Compound, Symmetry, Case, Method, Remark, Result
"rearranged surface-fluorinated wz-ZnO(10-10) slab bearing F, with a further 2 F substituted for each of 1.5 O atoms per nm²", -, "reaction O(surface) + F2(g) → 2 F(surface) + 1/2 O2(g), lateral cell area of 1.34 nm²", rev-vdW-DF2//r2SCAN+rVV10, "not checked against measurements; a rebuilt layer, which a real surface needn't reach", mean reaction energy between zero coverage and this coverage -3.55 eV
HfZrO4, "Pc, no. 7", "Al incorporated on the Zr sublattice, N↑ − N↓ equivalent to 1 μB at q = 0 and 0 μB at q = -1", HSE06 + one-dimensional multiphonon theory, "the same atoms are lower as another defect; the host also self-traps holes; from an extrapolated curve; near or past the s-wave limit, so it only shows fast capture; such values missed their lab check badly, and real capture can be far faster", "hole capture cross section by direct multiphonon emission at 300 K for the defect in charge state -1 1.4e-13 cm²; hole capture cross section by direct multiphonon emission at 150 K for the defect in charge state -1 2.9e-13 cm²; hole capture cross section by direct multiphonon emission at 450 K for the defect in charge state -1 8.9e-14 cm²; nonradiative hole capture coefficient at 300 K, direct multiphonon emission, for a centre initially in charge state -1 1e-06 cm³/s; E_a(σ_p) near 300 K, q = -1 before capture -0.03 eV"
amorphous In-Ga oxide (In:Ga = 1:2), -, "O atom (bonded to 1 In and 3 Ga; 3.43 Å from the defect) at an O vacancy (charge +2; the missing O was bonded to 1 In and 2 Ga; nearest metals Ga at 2.0 Å, Ga at 2.3 Å, In at 2.5 Å, Ga at 2.9 Å and Ga at 3.1 Å)", LAK on r2SCAN geometries, such values missed their lab check; a learned potential made the glass, ¹⁷O quadrupolar coupling constant C_Q -2.72 MHz
wurtzite AlN, -, "Ti incorporated on the Al sublattice complexed with a H interstitial defect, charge -1, Cs symmetry, local vibrational mode: the 3rd highest of 3", PBEsol at r2SCAN's lattice, -, harmonic frequency 1184 cm⁻¹
cubic Y2O3, -, "interstitial O, charge +1, C1 symmetry, local vibrational mode: the only one, mainly a stretch of O-O", r2SCAN, -, kinetic energy distribution (KED) fraction for the O atom in the defect 0.50; fraction of the mode's kinetic energy on one O atom 1.35 Å from the defect O atom 0.49; angle between ⟨110⟩ and the displacement of the defect O atom 11 degrees
baddeleyite (ZrO2), -, "Ga incorporated on the Zr sublattice complexed with Ga incorporated on the Zr sublattice, charge -1, spin 1/2, about C1 symmetry, nucleus: Zr with 7 O at 2.03 to 2.29 Å, 2.2 Å from the atom with the most spin", DD-PBE0 on HSE06 geometries, this charge is never the stable one, e²qQ/h (⁹¹Zr) 31.5 MHz; site spin magnetisation (Voronoi-cell integration) -0.007 electrons
short-circuited RuAl(110)/wurtzite AlN(0001)/RuAl(110) capacitor, -, "8 cation planes thick, CsCl-type RuAl strained to fit the film, abrupt single-domain model, polarized from bottom to top, with one N moved from the film's outermost layer into the electrode at the top interface, one per 83 Å², neutral cell, planes counted from the interface that the polarization points away from", r2SCAN+rVV10, not checked against measurements; the electrode is strained by up to 6.2%; an electrode reconstructed, mean QTAIM charge of the cations in cation plane 7 2.39 e; mean QTAIM charge of the cations in cation plane 8 2.11 e
anatase TiO2 (I41/amd) with F at 1.56% of the O positions and a dopant density of 9.1 × 10²⁰ /cm³, -, "neutral dopants in a periodic supercell, undoped r2SCAN lattice parameters, without SOC", r2SCAN, not checked against measurements, "ratio of doped to pristine band group velocity at the Fermi level, with supercell folding corrected for 0.97; Bloch spectral weight of the unfolded band at the Fermi level E_F 98 %; projection of the band onto F atoms at the Fermi surface 0.0 %; projection of the pristine host band onto the atom the dopant replaces, at the Fermi surface 0.1 %"
antiferrodistortive SrTiO3, -, "Al incorporated on the Ti sublattice complexed with an O-site vacancy, charge state +2, S = 1/2, at the O site coordinated by 4 Sr and 2 Ti at an average distance of 2.49 Å, approximately C1 symmetry", HSE06, some of the distortion may be the host's own, summed spin population Σρ(Al) -0.01 electrons; summed spin population Σρ(O) 1.04 electrons; summed spin population Σρ(Sr) -0.01 electrons; summed spin population Σρ(Ti) -0.02 electrons
gallium solute at the Σ3[1-10](111) symmetrical tilt grain boundary in body-centered cubic molybdenum, -, "solute swapped for a Mo atom 1.9 Å from the plane of the boundary, one per 0.69 nm² of boundary area", r2SCAN, this method missed its lab check, E_seg relative to a substitutional site in bulk Mo (negative if bound) -0.15 eV
single-layer H-MoTe2 atop polar single-layer CuGaP2Se6, -, "√3×√3 on 1×1 cells, rotated by 30°, the polar layer strained to fit, the polar layer's dipole towards H-MoTe2, which lies on its side with the Cu", optB86b-vdW, "not checked against measurements; the polarity is only the starting one, as the polar layer doesn't keep both", change in electrostatic potential from the vacuum below to the vacuum above -0.047 V
Ru, "P63/mmc, no. 194", "defect pair formed by two off-centre F-on-Ru substitutionals, 96-site cell, d = 2.22 Å (sites 2.65 Å apart), no host neighbours in common, CN(F–Ru) = 2 for each F", r2SCAN, -, largest of the 2 distinct F off-site displacements 0.79 Å
amorphous Ga-Zn mixed oxide with a molar Ga-to-Zn ratio of 1:2, -, O atom (of those within 4 Å) whose 1s level changes most at interstitial H (charge -1), r2SCAN, such values missed their lab check; a learned potential made the glass; some sites include a lasting rearrangement of the glass; most sites probably have a lower form, "absolute value of C_Q(¹⁷O), averaged over 29 sites 4.05 MHz; ¹⁷O NMR quadrupolar coupling magnitude abs(C_Q), lowest of 29 sites 1.36 MHz; maximum magnitude of the ¹⁷O quadrupolar coupling constant C_Q over 29 sites 6.37 MHz; SD (1σ) of abs(C_Q) for ¹⁷O over 29 sites 1.54 MHz; ¹⁷O C_Q magnitude (mean of the 6 sites with 2 Ga and 1 Zn neighbors) 5.30 MHz; ¹⁷O C_Q magnitude (mean of the 8 sites with 1 Ga and 2 Zn neighbors) 5.28 MHz"
Ti, P63/mmc, Si on Ti's site at the top of the slip by 1/3[-12-10] on (10-10), r2SCAN, not checked against measurements; this method probably overstates the magnetism, "segregation energy at the site closest to the fault plane (negative = bound) 0.434 eV; minimum segregation energy among sites near the fault, negative if attractive -0.178 eV"
CH3C(CH3)NCHCHN adsorbed on Al-terminated NiAl(100), -, -, optB88-vdW//rev-vdW-DF2, the same calculation in rev-vdW-DF2 missed its lab check, "formation energy relative to CH4(g), NH3(g) and H2(g) 2.83 eV"
O-deficient site (V_O) with added N close to the a-Al2O3/a-InGa3Zn2O8 interface, -, 0.7 Å into the a-Al2O3 from interface 1, HSE06, one site in one model; the passivant doesn't stay bonded at the defect, "total spin magnetic moment (q = +5) 0.00 μ_B; d(N–O), shortest bond of the N atom, q = +5 1.180 Å; q_IAO(N), charge state +5 0.38 e"
near-interface O vacancy in HfO2/GaN(0001), -, "3.0 Å from the Ga-face GaN (0001) interface (interface 1) into the amorphous HfO2, bonded to 3 Hf", HSE06, one site in one model; shallow levels aren't counted; the defect moves or rebonds away from this site; a lower structure may be missing, charge state stable throughout the band gap of GaN 2 e
LiF, "Fm-3m, no. 225", under [110] uniaxial tensile stress, r2SCAN, past the first instability in r2SCAN, true stress in tension at 30% strain 14.8 GPa; true stress in tension at 32.5% strain 14.6 GPa; true stress in tension at 35% strain 14.4 GPa
ZrI4/Al(CH3)2Cl/H2 thermal ALD of ZrAl3 on Al-terminated D0₂₃ ZrAl3(110), -, "doses: 10 Pa for 2 s then 100 Pa for 10 s then 100 Pa for 10 s, with 5 s purges", a mean-field microkinetic model on optB88-vdW//rev-vdW-DF2 (worse than guessing on published processes), "this model missed its lab check; saturation is unsure, as dense layers rebuild the surface; no growth of ZrAl3, with solid ZrCl2 favoured; that may be false, as this functional puts deposition too far uphill", net Al GPC at 100 °C 0.14 atoms/nm²; net Zr GPC at 100 °C 0.087 atoms/nm²
α-cristobalite SiO2(101) with 4.9 single silanols per nm², -, "band of the Mo-O stretch of OH bonded to Mo (mixed with the motion of the slab's own bonds; one mode per cell) at the reacting site after the step O-MoCl3(OH)* + H2O → O-MoCl2(OH)2* + HCl (earlier: MoCl5 binds at O-H and loses Cl as HCl, then H2O replaces the grafted group's Cl with OH, releasing HCl), 1.6 nm² cell", r2SCAN+rVV10, "the product may have lower forms; less sure, as it couples to atoms that were held", participation of the named motion in the band 69 %
zinc-blende GaP, F-43m, "Te on P's site next to Zn on Ga's site, charge 0, atom: Te with 3 Ga at 2.61 Å and 1 Zn at 2.65 Å, part of the defect", HSE06 ΔSCF on r2SCAN geometries, "such values missed their lab check, which had only other elements; one k-point can split like atoms by about 0.3 eV", Te 3d XPS chemical shift vs. Te on the P site (q = +1) -0.53 eV
O vacancy near the interface of orthorhombic Hf0.5Zr0.5O2(100) on amorphous Al2O3, -, "site bonded to 1 Hf and 2 Zr, 4.6 Å on the orthorhombic Hf0.5Zr0.5O2 side of interface 2", r2SCAN, one site in one model; the same calculation in HSE06 missed its lab check, "Fermi energy, from the orthorhombic Hf0.5Zr0.5O2 VBM, at which charge states +2 and +1 are equally stable 2.79 eV; Fermi energy, from the orthorhombic Hf0.5Zr0.5O2 VBM, at which charge states +1 and 0 are equally stable 3.34 eV; Fermi energy, from the orthorhombic Hf0.5Zr0.5O2 VBM, at which charge states 0 and -2 are equally stable 4.31 eV"
"substrate-free ZrO2 film 6 cation layers thick, cut parallel to the (001) plane of the monoclinic P21/c crystal", -, "2×1, no adsorbates, 2 Dy_Zr + 1 V_O / 54 Å², dopants in the outermost cation layer", r2SCAN+rVV10, not checked against measurements, average effective coordination number of Dy 4.65; mean Dy bond distance 2.213 Å; average Bader charge of Dy 2.08 e; minimum Dy–Dy separation 4.14 Å; separation of the closest Dy–V_O pair 2.38 Å; mean per-bond change in bond vector at large distances from the dopants 0.05 Å
amorphous In-Ga-Zn-O (In:Ga:Zn = 3:2:1), -, "Ga atom (bonded to 4 O; 3.37 Å from the defect) at interstitial H (charge -1; as H on metal; nearest metals In at 1.9 Å, In at 1.9 Å, Zn at 2.3 Å, In at 2.7 Å and Ga at 3.3 Å)", HSE06 on r2SCAN geometries, such values missed their lab check; a learned potential made the glass; usually not the lowest form at this charge, quadrupole interaction constant C_Q of the ⁷¹Ga nucleus 20.5 MHz
clean Ir(111), -, "ordered monolayer of the alkyne C10H18 (R-C≡CH → RCC* + ½ H2, R = octyl)", optB88-vdW on rev-vdW-DF2 geometries, "not checked against measurements; a thicker slab probably binds a little more strongly; a small difference, which magnifies errors", "incremental reaction energy per added molecule (3.93 → 4.49 nm⁻², negative if exothermic) -2.1 eV; incremental reaction energy per added molecule (4.49 → 5.24 nm⁻², negative if exothermic) -0.8 eV"
TiSi2, "Cmcm, no. 63", "N interstitial defect, lowest-energy site, N coordinated by 3 Si and 2 Ti, N from NH3 with H2 as by-product", r2SCAN, not checked against measurements, heat of solution without zero-point correction 2.11 eV; heat of solution with zero-point correction 1.70 eV
β-phase Si3N4(0001) at coverages of 6.0 NH2 nm⁻² and 6.0 NH nm⁻², -, "reaction N-H* + SiBr4 → N-SiBr3* + HBr (first ligand exchange), periodic cell with a 1.50 nm² cross section", r2SCAN+rVV10, -, d(Si–N) of the new bond in the product 1.66 Å
amorphous InGaZnO4 with a low mass density of 5.24 g cm⁻³, -, "Ga atom (bonded to 4 O; 3.66 Å from the defect) at interstitial H (charge -1; as a hydroxyl; nearest metals Zn at 2.5 Å, Zn at 2.6 Å, In at 2.8 Å, Ga at 2.9 Å and Zn at 3.1 Å)", LAK on r2SCAN geometries, "such values missed their lab check; a learned potential made the glass; the structure isn't a minimum in HSE06; metals trap two of the electrons, and in HSE06 such forms are almost never as stable as charge +1", quadrupole interaction constant C_Q of the ⁷¹Ga nucleus 21.6 MHz
amorphous In-Zn oxide (In:Zn = 1:2), -, "Zn atom (bonded to 4 O; 3.13 Å from the defect) at an O vacancy holding one H (charge +1; as H on metal; the missing O was bonded to 4 Zn; nearest metals Zn at 1.8 Å, Zn at 1.8 Å, Zn at 2.0 Å, Zn at 2.4 Å and Zn at 3.1 Å)", LAK on r2SCAN geometries, such values missed their lab check; a learned potential made the glass, ⁶⁷Zn C_Q 15.0 MHz
F interstitial at the (112)[1-10] symmetric tilt GB of θ-CuAl2, -, solute coverage 1.21 atoms/nm², LAK + Landauer transport, the same calculation in r2SCAN missed its lab check on pure metals' clean boundaries; may include another fault beside the boundary; a lower structure may exist; may not be converged, ΔRA relative to the clean boundary 0.126 fΩ m²; RA product 0.738 fΩ m²; mean electron reflection probability 41.8 %; Landauer conductance per unit area 0.5668 ×10¹⁵ S/m²
Si on Hf's site near the interface of HfO2 on Si(001), -, "in amorphous HfO2, 3.5 Å from interface 1 (HfO2 on the top Si(001) surface), site bonded to 8 O", HSE06, one site in one model; shallow levels aren't counted, stable charge q for E_V ≤ E_F ≤ E_C of Si 0.00 e
SiO2/Si(001), -, Si atom (bonded to 4 Si at 2.34 to 2.36 Å; 3.0 Å from the defect's centre; 6.5 Å into the Si from the interface) at interstitial H (charge +1; 7.0 Å into the Si from the interface) in a stack, r2SCAN ΔSCF on HSE06 geometries, atoms' shifts narrowly missed their lab check; one small model of the interface; the frozen core made Si's shifts 12% too large in test molecules, Si 2p binding energy shift with respect to the average in the interior of defect-free silicon 0.42 eV